First-principles data

r²SCAN+U shifted to the HSE06 gap predicts that monoclinic Ca₃Co₂O₆ (space group C2/c, monoclinic) has a refractive index at 589 nm for light polarized along b of 2.14, a refractive index at 34° from [001] at a wavelength of 589 nm of 2.15 and a n(589 nm) at 38° from the a axis of 2.46.
r²SCAN+rVV10 shifted to the HSE06 gap gives monoclinic Hg₃SbBr₃ (space group Pm, monoclinic) a refractive index at 589 nm for light polarized along b of 2.54, a n(589 nm) at 47° from the a axis of 2.92 and a refractive index at 34° from [001] at a wavelength of 589 nm of 3.08.
r²SCAN+rVV10 shifted to the HSE06 gap gives monoclinic AgCdBr₃ (space group P2₁/m, monoclinic) a refractive index at 589 nm for light polarized along b of 2.13, a n(589 nm) at 32° from the a axis of 2.14 and a refractive index at 43° from [001] at a wavelength of 589 nm of 2.17.
r²SCAN+rVV10 shifted to the HSE06 gap gives RhI2Br (space group C2/m) a refractive index at 38° from [001] at a wavelength of 589 nm of 2.89, a refractive index at 589 nm for light polarized along b of 3.28 and a n(589 nm) at 20° from the a axis of 3.40.